Q: What does phonons at Γ and the response to a field (r2SCAN) give for BaZrN₂ (P4/nmm) (temperature: 300, bands: hse06, carriers: electrons, doping: 19)?
A: The static permittivity, as AMSET was given it is 30.0 and the polar phonon's effective energy is 41 meV.